| Formula | Space group | Case | Theory | Remark | Result |
|---|---|---|---|---|---|
| β-Co2As2O7 | C2/m | at 15 GPa | PBEsol | - | lowest optical phonon at the zone centre (negative if imaginary) -122.8 cm⁻¹ |
| Ba2Mg2P2O | I4/mmm | - | r²SCAN | - | lowest optical phonon at the zone centre (negative if imaginary) 75.34 cm⁻¹ |
| orthorhombic TaBa2CsO5 | Immm | constrained to the RbBa2TaO5 lattice | PBEsol | - | lowest optical phonon at the zone centre (negative if imaginary) 66.24 cm⁻¹; mean electronic relative permittivity 4.412; long-wavelength refractive index (mean over directions) 2.101 |
| trigonal Al2RhPt3Y2 | P3m1 | - | PET-OMat-S (machine-learned potential) | - | lowest optical phonon at the zone centre (negative if imaginary) 61.34 cm⁻¹ |
| trigonal Au2Se | P-3m1 | - | SevenNet-0 (machine-learned potential) | - | lowest optical phonon at the zone centre (negative if imaginary) -59.01 cm⁻¹ |
| monoclinic Sr5AsP7 | Cm | - | PET-OMat-S (machine-learned potential) | - | lowest optical phonon at the zone centre (negative if imaginary) 45.65 cm⁻¹ |
| cubic V4MoSc | F-43m | - | r²SCAN | - | lowest optical phonon at the zone centre (negative if imaginary) 85.54 cm⁻¹ |
| rhombohedral ordered Hg0.4Zn0.6S0.4Te0.6 | R3m | under +3% shear between [1-100] and [11-20] | PBEsol | doubtful: differences from other cells or methods may come from unequal k-meshes, smearings or other settings | lowest optical phonon at the zone centre (negative if imaginary) 17.14 cm⁻¹ |
| AgAl7 | P4/mmm | - | PBEsol | - | lowest optical phonon at the zone centre (negative if imaginary) 71.88 cm⁻¹; resistivity from phonons at 300 K (in the basal plane) 4.847 μΩ cm; resistivity from phonons at 300 K (along c) 6.346 μΩ cm; electron-phonon coupling constant λ 0.490; electrons' mean free path at 300 K 12.67 nm |
| inverse Heusler CoFe2Si | F-43m | - | PET-OMat-S (machine-learned potential) | - | lowest optical phonon at the zone centre (negative if imaginary) 256.4 cm⁻¹ |
| tetragonal ordered ZrIn0.5Al0.5 | P4/mmm | (100) in-plane biaxial strain of -0.5% | r²SCAN | - | lowest optical phonon at the zone centre (negative if imaginary) 103.9 cm⁻¹ |
| Hf2NbC3 | P-3m1 | +0.8% uniaxial strain along [0001] | MACE-MPA-0 (machine-learned potential) | - | lowest optical phonon at the zone centre (negative if imaginary) 114.8 cm⁻¹ |
| hexagonal Nb2Ta3CN4 | P-6m2 | - | PET-OMat-S (machine-learned potential) | - | lowest optical phonon at the zone centre (negative if imaginary) 79.83 cm⁻¹ |
| Ti2MoZn3 | P4/mmm | - | PBEsol | - | lowest optical phonon at the zone centre (negative if imaginary) 95.56 cm⁻¹; resistivity from phonons at 300 K (along c) 64.17 μΩ cm; electron-phonon coupling constant λ 0.737; electrons' mean free path at 300 K 5.104 nm |
| B2 InPd | - | (111) in-plane biaxial strain of -2% | r²SCAN | - | lowest optical phonon at the zone centre (negative if imaginary) 126.6 cm⁻¹ |
| BaCu2Sn | R-3m | - | PBEsol | - | lowest optical phonon at the zone centre (negative if imaginary) 50.72 cm⁻¹; resistivity from phonons at 300 K (in the basal plane) 23.59 μΩ cm; resistivity from phonons at 300 K (along c) 98.49 μΩ cm; electron-phonon coupling constant λ 0.589; electrons' mean free path at 300 K 6.638 nm |
| trigonal Al5InAs3P3 | P3m1 | (0001) in-plane biaxial strain of -3%, no out-of-plane cell relaxation | HSE06 | - | lowest optical phonon at the zone centre (negative if imaginary) 37.40 cm⁻¹ |
| cubic ordered Sr0.25Ca0.75O | Pm-3m | (001) in-plane biaxial strain of +1% | r²SCAN | - | lowest optical phonon at the zone centre (negative if imaginary) 148.4 cm⁻¹; mean electronic relative permittivity 3.522; long-wavelength refractive index (mean over directions) 1.877; birefringence (extraordinary less ordinary index) 0.003 |
| CdZn5S4Se2 | P3m1 | +1.12% shear strain between [11-20] and [1-100] | r²SCAN | - | lowest optical phonon at the zone centre (negative if imaginary) 29.41 cm⁻¹ |
| Mg5CdZn2O8 | P4/mmm | - | PBEsol | - | lowest optical phonon at the zone centre (negative if imaginary) 72.98 cm⁻¹; mean electronic relative permittivity 4.105; long-wavelength refractive index (mean over directions) 2.026; birefringence (extraordinary less ordinary index) -0.037 |
| orthorhombic ordered CdSe0.2Te0.8 | Imm2 | - | PET-OMat-S (machine-learned potential) | - | lowest optical phonon at the zone centre (negative if imaginary) 29.71 cm⁻¹; mean lattice thermal conductivity at 300 K 3.880 W/(m K); mean lattice thermal conductivity at 300 K with a single isotope of each element 3.917 W/(m K) |
| rock-salt ScN | Fm-3m | +3% uniaxial strain along [111] | SOGGA | - | lowest optical phonon at the zone centre (negative if imaginary) 288.0 cm⁻¹ |
| orthorhombic Sn2CaSe3 | Immm | under +1.5% shear between [001] and [010] | HSE06 | doubtful: the cell may not be fully relaxed | lowest optical phonon at the zone centre (negative if imaginary) -36.18 cm⁻¹ |
| hexagonal Ga3Ir2Ti3 | P-62m | - | r²SCAN | - | lowest optical phonon at the zone centre (negative if imaginary) 107.0 cm⁻¹ |